Calculated properties

With r2SCAN, we obtain for indium on the aluminum site (In_{Al}) in normal spinel magnesium aluminate (1 in 16) a lattice parameter a of 8.140 Å, an avg. dopant–NN distance (6 neighbors) of 2.126 Å and a ΔV_atom/V_atom of 2.085 %. Calculations on N substituting for O (site 1 of 4) in La2TaNbO8 (space group C2) (1 in 16) with PBEsol yield a lattice parameter a of 7.190 Å, a unit-cell edge length b of 11.41 Å, a unit-cell edge length c of 5.109 Å, a mean separation between the doped site and its nearest neighbour (NN) of 1.984 Å and a ΔV_atom/V_atom of 0.448 %. With HSE06, we obtain for niobium on the tungsten site (Nb_{W}) in K₂WO₃S (space group #2) (1 in 4) a lattice parameter a of 13.15 Å, a unit-cell edge length b of 6.208 Å, a unit-cell edge length c of 7.736 Å, an avg. dopant–NN distance (3 neighbors) of 1.801 Å and a ΔV_atom/V_atom of -0.044 %. Calculations on ordered CdS₀.₆Se₀.₄ (space group #8) with r2SCAN yield a lattice parameter a of 14.03 Å, a unit-cell edge length b of 4.233 Å, a unit-cell edge length c of 10.37 Å, a theoretical density of 5.061 g/cm^3, an average nearest-neighbour interatomic distance of 2.569 Å and a lattice angle β of the conventional cell of 119.6 °. With r2SCAN, we obtain for oxygen on the nitrogen site (O_{N}) (site 2 of 5) in Sr₃Ga₃N₅ (space group #2) (1 in 20) a lattice parameter a of 5.957 Å, a unit-cell edge length b of 7.230 Å, a unit-cell edge length c of 8.691 Å, an avg. dopant–NN distance (2 neighbors) of 1.974 Å and a ΔV_atom/V_atom of 1.056 %. With r2SCAN, we obtain for Si₃C (space group #164) a lattice parameter a of 3.406 Å and a unit-cell edge length c of 11.72 Å. Calculations on P substituting for O in Mg2GeO4 (space group Fd-3m) (1 in 32) with r2SCAN yield a lattice parameter a of 8.339 Å, a mean separation between the doped site and its nearest neighbour (NN) of 2.116 Å and a ΔV_atom/V_atom of 3.314 %. With r2SCAN, we obtain for sulfur on the phosphorus site (S_{P}) (next to 2 Ga and 2 In) in In₂GaAlP₄ (space group #38) (1 in 24) a lattice parameter a of 4.024 Å, a unit-cell edge length b of 8.017 Å, a unit-cell edge length c of 11.43 Å, an avg. dopant–NN distance (4 neighbors) of 2.551 Å and a ΔV_atom/V_atom of 0.480 %. With r2SCAN, we obtain for copper on the palladium site (Cu_{Pd}) (site 2 of 3) in La₂Pd₄BiSb₃ (space group #115) (1 in 16) a lattice parameter a of 4.655 Å, a unit-cell edge length c of 10.79 Å, an avg. dopant–NN distance (4 neighbors) of 2.650 Å and a ΔV_atom/V_atom of -0.264 %. With r2SCAN, we obtain for Cd₂Sn₂PSb₃ (space group #5) a lattice parameter a of 14.05 Å, a unit-cell edge length b of 6.437 Å, a unit-cell edge length c of 6.379 Å, a theoretical density of 5.506 g/cm^3, an average nearest-neighbour interatomic distance of 2.665 Å and a lattice angle β of the conventional cell of 116.2 °. Calculations on Ag₃NbSe₂Te₂ (space group #35) with r2SCAN yield a lattice parameter a of 8.678 Å, a unit-cell edge length b of 9.184 Å and a unit-cell edge length c of 6.303 Å. With r2SCAN, we obtain for mercury on the cadmium site (Hg_{Cd}) in cinnabar-phase cadmium telluride (1 in 12) a lattice parameter a of 4.563 Å, a unit-cell edge length c of 10.47 Å, an avg. dopant–NN distance (4 neighbors) of 2.884 Å and a ΔV_atom/V_atom of 0.074 %. Calculations on indium on the tin site (In_{Sn}) in Zr₅ZnSn₃ (space group #193) (1 in 12) with r2SCAN yield a lattice parameter a of 8.673 Å, a unit-cell edge length c of 5.900 Å, an avg. dopant–NN distance (9 neighbors) of 3.072 Å and a ΔV_atom/V_atom of 0.153 %. With r2SCAN, we obtain for cadmium on the indium site (Cd_{In}) in ScAg₂In₄ (space group #123) (1 in 16) a lattice parameter a of 4.668 Å, a unit-cell edge length c of 7.070 Å, an avg. dopant–NN distance (11 neighbors) of 3.096 Å and a ΔV_atom/V_atom of -0.250 %. Calculations on antimony on the vanadium site (Sb_{V}) in alpha-Sr₂VO₄ (space group #139) (1 in 5) with r2SCAN yield a lattice parameter a of 3.854 Å, a unit-cell edge length c of 12.68 Å, an avg. dopant–NN distance (6 neighbors) of 1.962 Å and a ΔV_atom/V_atom of 2.936 %. Calculations on Ge substituting for P in Ga2PSb (space group I-42d) (1 in 10) with r2SCAN yield a lattice parameter a of 5.808 Å, a unit-cell edge length c of 11.52 Å, an avg. dopant–NN distance (4 neighbors) of 2.426 Å and a ΔV_atom/V_atom of 0.644 %. Calculations on iodine on the selenium site (I_{Se}) in stannite-type Cu₂HgSnSe₄ (1 in 16) with r2SCAN yield a lattice parameter a of 5.906 Å, a unit-cell edge length c of 11.62 Å, an avg. dopant–NN distance (4 neighbors) of 2.878 Å and a ΔV_atom/V_atom of 2.602 %. With r2SCAN, we obtain for As substituting for Mg in AlB2-type MgB2 (space group P6/mmm) (1 in 18) a lattice parameter a of 3.067 Å, a unit-cell edge length c of 3.525 Å, an avg. dopant–NN distance (12 neighbors) of 2.527 Å and a ΔV_atom/V_atom of 0.327 %. With rVV10, we obtain for indium on the gallium site (In_{Ga}) in hexagonal gallium telluride (space group #194) (1 in 16) a lattice parameter a of 4.178 Å, a unit-cell edge length c of 16.95 Å, an avg. dopant–NN distance (4 neighbors) of 2.801 Å and a ΔV_atom/V_atom of 1.103 %. With r2SCAN+D3(BJ), we obtain for chlorine on the selenium site (Cl_{Se}) (site 6 of 6) in TaW₃Se₆Te₂ (space group #156) (1 in 18) a lattice parameter a of 3.395 Å, a unit-cell edge length c of 26.45 Å, an avg. dopant–NN distance (3 neighbors) of 2.520 Å and a ΔV_atom/V_atom of -0.312 %. Calculations on tungsten on the niobium site (W_{Nb}) in Nb₃Rh (space group #223) (4.17% W) with r2SCAN yield a lattice parameter a of 5.141 Å, an avg. dopant–NN distance (14 neighbors) of 2.970 Å and a ΔV_atom/V_atom of -0.409 %. With r2SCAN, we obtain for O substituting for N in La6In2N (space group Fm-3m) (1 in 4) a lattice parameter a of 10.29 Å, an avg. dopant–NN distance (6 neighbors) of 2.531 Å and a ΔV_atom/V_atom of -0.230 %. With r2SCAN, we obtain for Al₇P₄Sb₃ (space group #146) a lattice parameter a of 10.78 Å, a unit-cell edge length c of 9.988 Å, a theoretical density of 3.361 g/cm^3, an average nearest-neighbour interatomic distance of 2.439 Å and an avg. distance from Sb to its 4 NNs of 2.640 Å. Calculations on silicon on the aluminum site (Si_{Al}) in MgPt₉Al₂ (space group #123) (1 in 8) with r2SCAN yield a lattice parameter a of 3.899 Å, a unit-cell edge length c of 11.75 Å, an avg. dopant–NN distance (12 neighbors) of 2.778 Å and a ΔV_atom/V_atom of 0.194 %. With r2SCAN, we obtain for Pd substituting for Rh in Sr2Rh2Ga3 (space group C2/m) (1 in 8) (remark: doubtful: the cells may differ in a second way, such as a distortion that only some of them made, so their differences needn't come from the stated change) a lattice parameter a of 11.15 Å, a unit-cell edge length b of 3.976 Å and a unit-cell edge length c of 7.695 Å. With r2SCAN, we obtain for germanium on the gallium site (Ge_{Ga}) in Ta₄ZnGaC₂ (space group #187) (1 in 4) a lattice parameter a of 3.119 Å, a unit-cell edge length c of 13.49 Å, an avg. dopant–NN distance (12 neighbors) of 2.950 Å and a ΔV_atom/V_atom of -0.020 %. Calculations on Sc5SbSe4 (space group Immm) with r2SCAN yield a lattice parameter a of 3.924 Å, a unit-cell edge length b of 5.567 Å, a unit-cell edge length c of 19.60 Å, a theoretical density of 5.139 g/cm^3, an average nearest-neighbour interatomic distance of 2.744 Å and a minimum interatomic distance of 2.725 Å. With r2SCAN, we obtain for Mg₃Cd₂Zn₃O₈ (space group #8) a lattice parameter a of 22.33 Å, a unit-cell edge length b of 3.320 Å and a unit-cell edge length c of 5.740 Å. With r2SCAN, we obtain for Zr₂Ni₃CuGa₂ (space group #156) a lattice parameter a of 4.097 Å and a unit-cell edge length c of 8.023 Å. With r2SCAN, we obtain for LaPd₇ (space group #225) a lattice parameter a of 8.098 Å. With r2SCAN+D3(BJ), we obtain for PdBr3 (space group C2/m) a lattice parameter a of 6.501 Å, a unit-cell edge length b of 11.25 Å, a unit-cell edge length c of 6.028 Å, a theoretical density of 5.427 g/cm^3, an average nearest-neighbour interatomic distance of 2.523 Å and a lattice angle β of the conventional cell of 106.0 °. With r2SCAN+rVV10, we obtain for bismuth on the tellurium site (Bi_{Te}) (next to 3 Mn and 1 Pd) in MnPdTe₂ (space group #160) (1 in 14) a lattice parameter a of 4.112 Å, a unit-cell edge length c of 20.96 Å, an avg. dopant–NN distance (4 neighbors) of 2.784 Å and a ΔV_atom/V_atom of -0.172 %.